Calculated properties

With rev-vdW-DF2, we obtain for Mo(NH2)(CO) adsorbed on the Mo/N-terminated (001) surface of β-Mo2N a closest Mo(ads)–N(surf) contact of 2.03 angstrom, a shortest bond from adsorbate Mo to surface Mo of 2.32 angstrom, a closest C(ads)–Mo(surf) contact of 2.28 angstrom, a closest O(ads)–Mo(surf) contact of 2.24 angstrom, a closest N(ads)–Mo(surf) contact of 2.22 angstrom and an intramolecular Mo–C bond length of the adsorbed species of 2.03 angstrom.